Compound; Space group; Case; Functional; Remark; Conduction band minimum below the vacuum level [eV]
PtAsBr; P3m1; 2D sheet, 4 layers; DFT-PBEsol; doubtful; 4.04
LuNbO4; I41/amd; (110) surface, 7.6 Å film; DFT-PBE; -; 3.63